Computed values

Within HSE06, ZrCoSi (Pnma) (biaxially strained by +2.4% in the (010) plane, cell otherwise fixed) is found to have a density of states within about 0.4 eV of the Fermi energy of 0.471 states/eV per atom, an E(ε) − E(0) of 20.76 meV/atom and a mean in-plane stress σ$_∥$ (positive = tensile) of 9.003 GPa. Al$_5$Te$_6$ (C2/m) was studied in r2SCAN-L, where its density of states within about 0.4 eV of the Fermi energy equals 0.285 states/eV per atom.